Computed values

the protolytic cleavage of a ligand from InF3 by HN(CH3)2 yielding In(N(CH3)2)F2 and HF in the gas phase was studied in ωB97X-D3(BJ), where its new In–N bond length in the first product equals 1.97 Å, its Mayer bond order (MBO) of the newly formed In–N bond in the first product equals 1.12, its q_Hirshfeld(In) in product 1 equals 0.83 e, its r_H–F (new bond in product 2) equals 0.93 Å and its second-product Mayer bond order for the newly created H–F bond equals 0.97.